Computed values

formula & symmetry & case & method & result & experimental value \\
\hline
CaC2-type lanthanum dicarbide & - & (110) facet, 5.5 Å thick & PBEsol & WF 2.32 eV & - \\
willemite-II silicon nitride & I-43d, cubic & B_Si defect, 1-in-12 replacement & HSE03 & theoretical maximum bandgap in the neighbourhood of the Fermi energy 4.603 eV; theoretical HOMO-LUMO energy gap ΔE_HL 0.000 eV; total spin moment m_s of the cell 1 μ_B; largest single-site spin moment (m_max) 0.089 μ_B & undoped Si3N4 (amorphous): band gap 5.0 eV (298 K) \\
cubic tin dioxide & Pa-3, cubic & Sb_Sn defect, 1-in-8 replacement & AM05 & theoretical maximum bandgap in the neighbourhood of the Fermi energy 0.413 eV; theoretical HOMO-LUMO energy gap ΔE_HL 0.000 eV & SnO2 (P42/mnm): band gap 3.5 eV (n-type electrode) \\
Au3Cu3In2Sn & P3m1 & - & PET-OMAD-S (machine-learned potential) & E_f 0.02 eV atom⁻¹ & - \\